Computed values

the W-Ru-Ag compound W₂RuAg (No. 123) was studied in HSEsol, where its average DOS within approximately ±0.4 eV of the Fermi level equals 0.432 states/eV per atom.